Calculated properties

HSEsol predicts that WPtCu in I4mm has a mean density of states in a window of roughly ±0.2 eV centred on E<sub>F</sub> of 0.303 states/eV per atom and an avg. Fermi velocity v<sub>F</sub> of 6.780 10⁵ m/s.